Calculated properties

Formula  Symmetry  Method  Result
BaIr2Sn2  I4/mmm  r²SCAN  mean Bader basin volume V_Bader of Ba 26.0 Å³; mean Bader basin volume V_Bader of Ir 24.5 Å³; mean Bader basin volume V_Bader of Sn 22.7 Å³
Ba2Ca2OSe2F2  I4/mmm  r²SCAN  mean Bader basin volume V_Bader of Ba 25.5 Å³; mean Bader basin volume V_Bader of Ca 12.8 Å³; mean Bader basin volume V_Bader of O 17.5 Å³; mean Bader basin volume V_Bader of Se 38.2 Å³; mean Bader basin volume V_Bader of F 15.0 Å³
Tl2AsOF5  I4mm  r2SCAN+rVV10  mean Bader basin volume V_Bader of Tl 27.6 Å³; mean Bader basin volume V_Bader of As 5.5 Å³; mean Bader basin volume V_Bader of O 15.6 Å³; mean Bader basin volume V_Bader of F 14.1 Å³
Nb3Se2S4  P3m1  r2SCAN+rVV10  mean Bader basin volume V_Bader of Nb 13.0 Å³; mean Bader basin volume V_Bader of Se 27.0 Å³; mean Bader basin volume V_Bader of S 24.6 Å³
Ta2Cr3Mn  R-3m  r²SCAN  mean Bader basin volume V_Bader of Ta 15.4 Å³; mean Bader basin volume V_Bader of Cr 12.7 Å³; mean Bader basin volume V_Bader of Mn 13.1 Å³
SnTa2O6  C2/c  r²SCAN  mean Bader basin volume V_Bader of Sn 20.4 Å³; mean Bader basin volume V_Bader of Ta 9.2 Å³; mean Bader basin volume V_Bader of O 13.0 Å³
NaAuI2  R-3m  r2SCAN+rVV10  mean Bader basin volume V_Bader of Na 9.9 Å³; mean Bader basin volume V_Bader of Au 42.0 Å³; mean Bader basin volume V_Bader of I 51.3 Å³
HfCoAs  Pnma  r²SCAN  mean Bader basin volume V_Bader of Hf 13.3 Å³; mean Bader basin volume V_Bader of Co 12.5 Å³; mean Bader basin volume V_Bader of As 18.1 Å³
Rb2UGeTe4  P2/m  r2SCAN+rVV10  mean Bader basin volume V_Bader of Rb 30.0 Å³; mean Bader basin volume V_Bader of U 23.2 Å³; mean Bader basin volume V_Bader of Ge 21.2 Å³; mean Bader basin volume V_Bader of Te 46.8 Å³
YCu3(OH)6Cl3  P-3m1  r2SCAN+U  mean Bader basin volume V_Bader of Y 12.5 Å³; mean Bader basin volume V_Bader of Cu 10.1 Å³; mean Bader basin volume V_Bader of O 12.9 Å³; mean Bader basin volume V_Bader of H 2.2 Å³; mean Bader basin volume V_Bader of Cl 29.5 Å³
C2H6N2S  P-1  r2SCAN+rVV10  mean Bader basin volume V_Bader of C 8.0 Å³; mean Bader basin volume V_Bader of H 4.7 Å³; mean Bader basin volume V_Bader of N 14.7 Å³; mean Bader basin volume V_Bader of S 31.1 Å³
Sr2RhSb2  C2/m  r2SCAN+rVV10  mean Bader basin volume V_Bader of Sr 20.6 Å³; mean Bader basin volume V_Bader of Rh 25.6 Å³; mean Bader basin volume V_Bader of Sb 37.7 Å³